compound	symmetry	case	method	result	expt.
SrCaCo$_2$O$_4$	#139	+1.5% biaxial strain in the (110) plane	MACE-MPA-0 (machine-learned potential)	mean atomic volume 13 A^3/atom	-
beta-PbF$_2$	-	-	PBE	lattice parameter along the a axis 6.001 angstrom; density ρ 7.537 g/cm^3; average nearest-neighbour interatomic distance 2.598 angstrom; shortest center-to-vertex distance in the F coordination polyhedron 2.598 angstrom; longest center-to-vertex distance in the F coordination polyhedron 2.598 angstrom	a = 5.94 Å (β, fluorite), density 7.74 g/cm³ (fluorite, single crystal, 296.55 K)